First-principles data

| crystal | space group | case | theory | result |
|---|---|---|---|---|
| AgAuCuSbSe₄ | No. 16 | lattice fixed to that of AgAuCuSbTe₄ | PET-MAD-S 1.6 (machine-learned potential) | lowest ω_opt(Γ) (< 0 if imaginary) -39.27 cm-1 |
| Zn4SiGeO8 | F-43m | - | r2SCAN | lowest ω_opt(Γ) (< 0 if imaginary) 98.34 cm-1; lattice thermal conductivity (κ_xx + κ_yy + κ_zz)/3 at 300 K 8.537 W m⁻¹ K⁻¹; direction-averaged lattice contribution to the thermal conductivity at 300 K with every element isotopically pure 8.693 W m⁻¹ K⁻¹ |
| LaAuAs | P3m1 | - | PBEsol | lowest ω_opt(Γ) (< 0 if imaginary) 25.14 cm-1 |
| HfW₂VC₄ | No. 123 | - | PBEsol | lowest ω_opt(Γ) (< 0 if imaginary) 90.03 cm-1 |
| V2MoTe6 | C2/m | -2.25% uniaxial strain along [010] | rVV10 | lowest ω_opt(Γ) (< 0 if imaginary) 53.07 cm-1 |
| Sr₂YAgF₈ | No. 139 | - | r2SCAN | lowest ω_opt(Γ) (< 0 if imaginary) 73.82 cm-1; average high-frequency dielectric constant 2.350; directionally averaged long-wavelength refractive index 1.533; birefringence Δn (n_e − n_o) -0.008 |
| ScSnTe | No. 129 | under biaxial strain of -0.5% in the (001) plane | PBEsol | lowest ω_opt(Γ) (< 0 if imaginary) 37.86 cm-1 |
| MgBe₄S₂Se₃ | No. 160 | - | PBEsol | lowest ω_opt(Γ) (< 0 if imaginary) 51.14 cm-1; average high-frequency dielectric constant 5.593; directionally averaged long-wavelength refractive index 2.365; birefringence Δn (n_e − n_o) -0.009 |